Simulation summary

1. rock-salt PbSe (Fm-3m), W on Pb's site: r2SCAN+rVV10 with HSE06 band edges (remark: a charge may not be stable; this method missed its lab check on levels) zero phonon line (hole capture at charge +1) 0.40 eV, relaxation energy (hole capture at charge +1) 0.20 eV, mean phonon energy (hole capture at charge +1) 16 meV, lower bound on the Huang Rhys factor (hole capture at charge +1) 12.5, classical barrier to nonradiative capture (hole capture at charge +1) 0.05 eV
2. BAs (F-43m), under a constant hydrostatic pressure of 8 GPa, in tension along [111], other stresses relaxed, stress and strain counted from the hydrostatic state: r2SCAN transverse strain (along [1-10], at 1% tensile strain) -0.1 %, transverse strain (along [1-10], at 2.5% tensile strain) -0.3 %, transverse strain (along [1-10], at 5% tensile strain) -0.5 %, transverse strain (along [1-10], at 7.5% tensile strain) -0.7 %, transverse strain (along [1-10], at 10% tensile strain) -0.8 %, transverse strain (along [1-10], at 12.5% tensile strain) -0.9 %
3. Ni(tmeda)Cl2 adsorbed on Al/Ni-terminated NiAl(110) precovered with 21.9 Ni per nm², 1.64 nm² cell, tmeda: tetramethylethylenediamine: r2SCAN+rVV10//rev-vdW-DF2 (remark: the same calculation in rev-vdW-DF2 missed its lab check on clean surfaces; may include the slab's own magnetism; the program warned about an electronic state; an adsorbed state may be short-lived; may be bound too weakly, as this method favours another spin) adsorption energy (negative if bound) -2.43 eV, change in adsorption energy from the clean surface (positive if weaker) -0.99 eV
4. substitutional N on an O site near the amorphous SiO₂/amorphous InGaZnO₄ interface, distance to interface 1 = 5.5 Å, in a-SiO₂, Si coordination number 2: TASK (remark: one site in one model; shallow levels aren't counted; includes a wider rearrangement of the stack; a charge that is stable in HSE06 wasn't tried in r2SCAN) stable charge with the Fermi level at the VBM of amorphous InGaZnO4 3 e, stable charge with the Fermi level at the CBM of amorphous InGaZnO4 -1 e
5. C (Fd-3m), As on C's site next to interstitial C, charge -1, Cs symmetry, local vibrational mode: the highest of 5 found about its light atoms, mainly a stretch of C-C: PBEsol at r2SCAN's lattice (remark: the defect has a further local mode, which wasn't calculated) harmonic wavenumber 1825 cm-1
6. H-terminated Si(100)-(2×1) (one H per dimer atom), etch step (*O)(*Si)(*SiH)SiH + HCl(g) → (*O)(*SiH)SiHCl + *SiH (HCl breaking the Si-Si back bond; O inserted in one of its back bonds), periodic slab with a lateral area of 1.18 nm²: r2SCAN+rVV10 zero-point correction to the activation barrier (from the adsorbed state) -0.03 eV, zero-point correction to the adsorption energy before reaction 0.05 eV
7. InGaZnO₄ (P2/m), N_O–Vac_In, Ga and Zn ordered in rows, charge +1, spin 1/2, on the In site with 6 O at a mean 2.19 Å and the O site with 1 Ga and 3 In at a mean 2.15 Å, about C1 symmetry, nucleus: Ga with 5 O at 1.86 to 2.11 Å, 2.95 Å from the atom with the most spin: PBEsol on HSE06 geometries (remark: the isotropic part lacks core polarization) isotropic ⁶⁹Ga hyperfine coupling a 37.1 MHz, axial ⁶⁹Ga hyperfine coupling b (A∥ = a + 2b) 2.13 MHz
8. amorphous In-Ga-Zn-O (In:Ga:Zn = 2:1:2), O vacancy holding one H (charge 0; as H on metal; the missing O was bonded to 2 In and 1 Ga; nearest metals Ga at 1.6 Å, In at 1.7 Å, Ga at 3.3 Å, In at 3.4 Å and Zn at 3.5 Å): LAK on r2SCAN geometries (remark: not checked against measurements; a learned potential made the glass; it may ionize in a larger cell; this form is never the stable one in HSE06) standard deviation of the whole ESR pattern from In, Ga and H hyperfine splittings 676.0 mT, standard deviation of the whole ESR pattern from In, Ga and H hyperfine splittings (without the nucleus that adds most) 11.2 mT, participation ratio of the spin (as a share of a cell of about 160 atoms) 0.029
9. reaction SiH(CH3)3* → SiH(CH3)2* + CH3* on Ru(0001) precovered with 3.1 Me-amd per nm², 1.59 nm² cell, Me-amd: N,N'-dimethylacetamidinate: r2SCAN+rVV10//rev-vdW-DF2 (remark: the same calculation in rev-vdW-DF2 missed its lab check on clean surfaces' barriers; the barrier may be too high, as the path starts above the reactants' lowest state; the barrier may be too low, as DFT didn't follow the whole path) activation barrier from the adsorbed reactant 2.40 eV, energy of the transition state relative to the gas-phase reactant 1.98 eV
10. monoclinic HfO2 (P21/c), Al on Hf's site next to Al on Hf's site, net spin 2 μB at charge +2 and 1 μB at charge +1: HSE06 (remark: the same atoms are lower as another defect) mass-weighted displacement ΔQ between the charge states (+2/+1) 3.40 amu^½ Å, largest displacement of an atom between the charge states (+2/+1) 0.30 Å
11. RhSi (Pnma), interstitial phosphorus diffusion, parallel to [010], the direction of highest diffusivity, in 1 bar PH₃ + 1 bar H₂, treated as a dilute solid solution with no compound phases, at equilibrium P replaces one Si and pushes it off its site: r2SCAN + harmonic transition-state theory (remark: not checked against measurements; the lowest interstitial has a host atom off its site, which may take a high barrier to reach; in the undisturbed crystal it would dissolve less, bind to vacancies more strongly and perhaps move faster; one saddle of the network is mostly a move of host atoms, with an assumed prefactor; one hop wasn't confirmed by a DFT saddle, so a barrier may be higher; reaching this path from the most stable site may cost more) log10 of the permeability in atoms/(m s) (100 °C) -24.5, log10 of the permeability in atoms/(m s) (400 °C) -3.7, log10 of the permeability in atoms/(m s) (800 °C) 6.2
12. water attack on Si(OH)₃-OH with Si–O bond rupture under aqueous conditions, associative reaction in pure water with 2 more waters included explicitly: ωB97M-V/SMD//B3LYP-D4 (remark: this method missed its lab check) gas-phase electronic part of the Gibbs energy barrier at 25 °C 30.9 kJ/mol, continuum solvation part of the Gibbs energy barrier at 25 °C 2.1 kJ/mol, zero-point part of the Gibbs energy barrier at 25 °C 14.9 kJ/mol, thermal enthalpy part of the Gibbs energy barrier at 25 °C -8.2 kJ/mol, entropic (-TΔS) part of the Gibbs energy barrier at 25 °C 58.2 kJ/mol
13. gaseous Ga(SMe)3, name: tris(methanethiolato)gallium: binary-encounter-Bethe (BEB) theory on G0W0 levels//ωB97X-D3(BJ) (remark: not checked against measurements) total electron-impact ionization cross section at 10 eV 0.382 Å², total electron-impact ionization cross section at 12 eV 2.12 Å², total electron-impact ionization cross section at 15 eV 5.23 Å², total electron-impact ionization cross section at 20 eV 11.0 Å², total electron-impact ionization cross section at 30 eV 18.6 Å², total electron-impact ionization cross section at 50 eV 23.9 Å²
14. gaseous CHFI, name: fluoroiodomethyl radical: binary-encounter-Bethe (BEB) theory on G0W0 levels//ωB97X-D3(BJ) (remark: not checked against measurements) total electron-impact ionization cross section at 70 eV 8.42 Å², total electron-impact ionization cross section at 100 eV 8.11 Å², total electron-impact ionization cross section at 200 eV 6.40 Å², total electron-impact ionization cross section at 500 eV 3.76 Å², total electron-impact ionization cross section at 1000 eV 2.28 Å²
15. amorphous La2Si2O7, one Ne atom, at one cell's lowest site, centred 2.68 Å from the nearest atom of the undisturbed glass, closest contact Ne to O 2.73 Å: r2SCAN on r2SCAN+rVV10 geometries (remark: not checked against measurements; a learned potential made the glass) solution energy (from the free gas, negative if bound) 0.01 eV
16. aqueous cleavage of the Ge-Ge bond of GeH3-GeH3 (a cluster model of germanium) by water (helped by H3PO4), 3 extra explicit H2O, [etchant] = 1 M, direct, adduct-free alternative to the lowest pathway found: r2SCAN-D4/SMD//B3LYP-D4 (remark: this method missed its lab check; ωB97M-V's barriers for Ge and SiGe are far above those from measured etch rates) Gibbs energy barrier at 25 °C (largest rise from the reactants or any minimum reached first) 172.7 kJ/mol